According to r²SCAN, SrY₅In₆ (Immm) has a mean Bader basin volume (Sr) of 19.7 Å³, a mean Bader basin volume (Y) of 18.9 Å³ and a mean Bader basin volume (In) of 35.7 Å³.
According to r2SCAN+rVV10, TeSO5 (P-1) has a mean Bader basin volume (Te) of 15.5 Å³, a mean Bader basin volume (S) of 3.5 Å³ and a mean Bader basin volume (O) of 14.8 Å³.
According to r2SCAN+rVV10, Na2CeGeSe4 (P2/m) has a mean Bader basin volume (Na) of 9.6 Å³, a mean Bader basin volume (Ce) of 19.5 Å³, a mean Bader basin volume (Ge) of 18.2 Å³ and a mean Bader basin volume (Se) of 35.8 Å³.
According to r2SCAN+rVV10, CsRb₂Cl₃ (P3̄m1) has a mean Bader basin volume (Cs) of 39.3 Å³, a mean Bader basin volume (Rb) of 29.1 Å³ and a mean Bader basin volume (Cl) of 39.8 Å³.
At the r²SCAN level, monoclinic KH₂PO₄ (P2₁) shows a mean Bader basin volume (K) of 19.8 Å³, a mean Bader basin volume (H) of 1.3 Å³, a mean Bader basin volume (P) of 2.9 Å³ and a mean Bader basin volume (O) of 17.8 Å³.
According to r²SCAN, YBiF₆ (Fm3̄m) has a mean Bader basin volume (Y) of 12.6 Å³, a mean Bader basin volume (Bi) of 17.8 Å³ and a mean Bader basin volume (F) of 18.4 Å³.
According to r²SCAN, BaBiF₇ (Pa3̄) has a mean Bader basin volume (Ba) of 23.0 Å³, a mean Bader basin volume (Bi) of 11.2 Å³ and a mean Bader basin volume (F) of 13.2 Å³.
At the r²SCAN level, Fe₂Rh₅Pd (I4/mmm) shows a mean Bader basin volume (Fe) of 10.0 Å³, a mean Bader basin volume (Rh) of 14.9 Å³ and a mean Bader basin volume (Pd) of 14.6 Å³.
At the r²SCAN level, LaYRu₂Sn₂ (Cm) shows a mean Bader basin volume (La) of 22.5 Å³, a mean Bader basin volume (Y) of 17.0 Å³, a mean Bader basin volume (Ru) of 23.4 Å³ and a mean Bader basin volume (Sn) of 26.8 Å³.
At the r2SCAN+rVV10 level, Tl₃SmSb₂Se₆ (C2/m) shows a mean Bader basin volume (Tl) of 30.4 Å³, a mean Bader basin volume (Sm) of 18.9 Å³, a mean Bader basin volume (Sb) of 22.3 Å³ and a mean Bader basin volume (Se) of 31.7 Å³.
At the r2SCAN+rVV10 level, BeH₂Br₂ (C2/c) shows a mean Bader basin volume (Be) of 2.2 Å³, a mean Bader basin volume (H) of 9.4 Å³ and a mean Bader basin volume (Br) of 35.6 Å³.
According to r²SCAN, ordered Hf₀.₅Ti₀.₅Ag₂ (P4/mmm) has a mean Bader basin volume (Hf) of 15.1 Å³, a mean Bader basin volume (Ti) of 11.8 Å³ and a mean Bader basin volume (Ag) of 19.9 Å³.
According to r²SCAN, NiRhZn₃ (Cmcm) has a mean Bader basin volume (Ni) of 12.4 Å³, a mean Bader basin volume (Rh) of 16.6 Å³ and a mean Bader basin volume (Zn) of 11.6 Å³.
At the r²SCAN level, Cs₂NaRh₃F₁₂ (R3̄m) shows a mean Bader basin volume (Cs) of 38.4 Å³, a mean Bader basin volume (Na) of 7.7 Å³, a mean Bader basin volume (Rh) of 12.2 Å³ and a mean Bader basin volume (F) of 14.6 Å³.
According to r²SCAN, Ta3Nb6Rh (P21/m) has a mean Bader basin volume (Ta) of 18.4 Å³, a mean Bader basin volume (Nb) of 16.7 Å³ and a mean Bader basin volume (Rh) of 20.3 Å³.
At the r2SCAN+U level, Cs₃Cu₂HgF₉ (C2) shows a mean Bader basin volume (Cs) of 30.1 Å³, a mean Bader basin volume (Cu) of 9.6 Å³, a mean Bader basin volume (Hg) of 17.6 Å³ and a mean Bader basin volume (F) of 13.7 Å³.
According to r2SCAN+rVV10, C₁₅H₁₈N₂O₃ (P1̄) has a mean Bader basin volume (C) of 8.9 Å³, a mean Bader basin volume (H) of 5.9 Å³, a mean Bader basin volume (O) of 15.5 Å³ and a mean Bader basin volume (N) of 12.7 Å³.
According to r²SCAN, YCo₃Ga₂ (P6̄2m) has a mean Bader basin volume (Y) of 14.8 Å³, a mean Bader basin volume (Co) of 14.3 Å³ and a mean Bader basin volume (Ga) of 16.2 Å³.
According to r2SCAN+rVV10, C₆H₆AgN₃O₄ (P2₁/c) has a mean Bader basin volume (Ag) of 22.2 Å³, a mean Bader basin volume (C) of 7.1 Å³, a mean Bader basin volume (O) of 16.0 Å³, a mean Bader basin volume (N) of 12.8 Å³ and a mean Bader basin volume (H) of 4.6 Å³.
According to r²SCAN, Ti₃NiGa₂C (Fd3̄m) has a mean Bader basin volume (Ti) of 10.1 Å³, a mean Bader basin volume (Ni) of 15.1 Å³, a mean Bader basin volume (Ga) of 16.1 Å³ and a mean Bader basin volume (C) of 13.9 Å³.
At the r²SCAN level, PbCdS₂ (R3̄m) shows a mean Bader basin volume (Pb) of 23.7 Å³, a mean Bader basin volume (Cd) of 17.3 Å³ and a mean Bader basin volume (S) of 26.1 Å³.
According to r²SCAN, Mg₄Ir₂Au (I4/mmm) has a mean Bader basin volume (Mg) of 5.9 Å³, a mean Bader basin volume (Ir) of 34.3 Å³ and a mean Bader basin volume (Au) of 30.2 Å³.
According to r²SCAN, Sc₆Ir₅Al (Immm) has a mean Bader basin volume (Sc) of 9.8 Å³, a mean Bader basin volume (Ir) of 25.5 Å³ and a mean Bader basin volume (Al) of 17.1 Å³.
At the r²SCAN level, Sr2EuAmO6 (P21/c) shows a mean Bader basin volume (Sr) of 17.1 Å³, a mean Bader basin volume (Eu) of 15.0 Å³, a mean Bader basin volume (Am) of 14.4 Å³ and a mean Bader basin volume (O) of 15.1 Å³.